First-principles data

Hf3Au2B4 (P-3m1) / DFT-r2SCAN / magnetic moment: 0.00 μB/atom
Pd7Se2 (P2_1/c) / DFT-r2SCAN / magnetic moment: 0.00 μB/atom
Ca4MgSe5 (I4/m) / DFT-r2SCAN / magnetic moment: 0.00 μB/atom
Y4BiSb3 (Pm-3m) / DFT-r2SCAN / magnetic moment: 0.00 μB/atom
MgAgAs-type TiPtGe / r2SCAN+rVV10 / magnetic moment: 0.00 μB/atom
Nb4CrSb4 (I4/m) / DFT-r2SCAN / magnetic moment: 0.00 μB/atom
V4MoC4 (P2_1/c) / DFT-r2SCAN / magnetic moment: 0.00 μB/atom
CuAlP2Se6 (R3) / DFT-r2SCAN / magnetic moment: 0.00 μB/atom
cubic CsK2Sb / HSE06+D3 / magnetic moment: 0.00 μB/atom
Th2Ru2In (P4/mbm) / DFT-PBEsol / magnetic moment: 0.00 μB/atom
RbHfON (Pbca) / r2SCAN+rVV10 / magnetic moment: 0.00 μB/atom
Rb3BiS3 (P2_13) / DFT-r2SCAN / magnetic moment: 0.00 μB/atom
Ta3W2AuSb (I4/mmm) / DFT-r2SCAN / magnetic moment: 0.00 μB/atom
Co2VIn (Fm-3m) / DFT-r2SCAN / magnetic moment: 0.50 μB/atom
Ca3Sn2O7 (Cmc21) / DFT-HSE06 / magnetic moment: 0.00 μB/atom
half-Heusler TaCoSn / DFT-r2SCAN / magnetic moment: 0.00 μB/atom
CuPS (Pbcn) / DFT-r2SCAN / magnetic moment: 0.00 μB/atom
NaTi3N4 (R-3m) / DFT-r2SCAN / magnetic moment: 0.00 μB/atom
Mn4VN5 (I-4) / DFT-r2SCAN / magnetic moment: 0.00 μB/atom
Ba8Zr3Sb4O24 (Cmmm) / DFT-r2SCAN / magnetic moment: 0.00 μB/atom
Pb3UO6 (C2/c) / DFT-r2SCAN / magnetic moment: 0.00 μB/atom
Cu2MgSiSe4 (I-42m) / r2SCAN+rVV10 / magnetic moment: 0.00 μB/atom
Ba4PdPt3Si4 (R3) / DFT-PBEsol / magnetic moment: 0.00 μB/atom
Ir24Zn24B (Pm) / DFT-r2SCAN / magnetic moment: 0.00 μB/atom